a-SiO$_{2}$ (4.1 OH/nm²), methylsilane adsorbed, lateral cell area 1.45 nm², under 10 Pa of gas | transition-state theory on optB88-vdW//r²SCAN+rVV10 (remark: not checked against measurements; one patch of a glass that a learned potential made; the slab has a lower form) | log10 of the equilibrium fractional coverage by the intact molecule, ignoring reactions (250 °C) -5.2
W(110) (clean surface), tetrakis(dimethylamido)hafnium adsorbed on a full inhibitor layer of (diethylamino)trimethylsilane (bound by SiMe3(NEt2) → SiC7H18N* + ½ H2; 2.0 per nm²), less one molecule per cell,, lateral cell area 1.48 nm², under 10 Pa of gas | transition-state theory on optB88-vdW//r²SCAN+rVV10 (remark: not checked against measurements; with estimated vibrations) | log10 of the equilibrium fractional coverage by the intact molecule, ignoring reactions (250 °C) -3.7
a-Al$_{2}$O$_{3}$ (7.2 OH/nm²), tricarbonyl(trimethylenemethane)ruthenium adsorbed on a full inhibitor layer of bis(dimethylamino)dimethylsilane (bound by SiMe2(NMe2)2 + H* → SiC4H12N* + C2H7N; 1.8 per nm²), lateral cell area 1.11 nm², under 10 Pa of gas | transition-state theory on r²SCAN+rVV10 (remark: not checked against measurements; one patch of a glass that a learned potential made; the slab has a lower form; with estimated vibrations) | log10 of the equilibrium fractional coverage by the intact molecule, ignoring reactions (250 °C) -9.2
pristine TiN(100), (1-ethyl-1,4-cyclohexadiene)(ethylbenzene)ruthenium adsorbed on a full inhibitor layer of butylphosphonic acid (bound by BuPO3H2 → PC4H10O3* + ½ H2; 5.6 per nm²), less one molecule per cell,, lateral cell area 1.78 nm², under 10 Pa of gas | transition-state theory on r²SCAN+rVV10 (remark: not checked against measurements; its electronic state is in doubt; with estimated vibrations) | log10 of the equilibrium fractional coverage by the intact molecule, ignoring reactions (250 °C) -10.2
amorphous Si3N4 with 4.3 NH2 and 4.3 NH per nm², (cyclopentadienyl)tris(dimethylamido)hafnium adsorbed on a full inhibitor layer of benzotriazole (bound by benzotriazole + NH2* → C6H4N3* + NH3; 3.4 per nm²), 1.16 nm² cell, gas at 10 Pa | transition-state theory on optB88-vdW//r²SCAN+rVV10 (remark: not checked against measurements; one patch of a glass that a learned potential made; the slab has a lower form; with estimated vibrations) | log10 of the equilibrium fractional coverage by the intact molecule, ignoring reactions (250 °C) -6.4
Ru(0001) (clean surface), tricarbonyl(trimethylenemethane)ruthenium adsorbed on a full inhibitor layer of thiophene (bound by thiophene → C4H4S*; 2.5 per nm²), lateral cell area 1.57 nm², under 10 Pa of gas | transition-state theory on r²SCAN+rVV10 (remark: not checked against measurements; with estimated vibrations) | log10 of the equilibrium fractional coverage by the intact molecule, ignoring reactions (250 °C) -6.2
a-HfO$_{2}$ (6.7 OH/nm²), tetrakis(dimethylamido)hafnium adsorbed on a full inhibitor layer of (dimethylamino)trimethylsilane (bound by SiMe3(NMe2) + H* → SiC3H9* + C2H7N; 2.5 per nm²), lateral cell area 1.19 nm², under 10 Pa of gas | transition-state theory on HSE06-D3(BJ)//r²SCAN+rVV10 (remark: not checked against measurements; one patch of a glass that a learned potential made; with estimated vibrations) | log10 of the equilibrium fractional coverage by the intact molecule, ignoring reactions (250 °C) -5.9